First-principles data

crystal & symmetry & theory & DOS near E_F (about ±0.2 eV) [states/eV per atom] \\
\hline
zirconium telluride ZrTe2 & #186 & rMS-RPBEl & 0.302 \\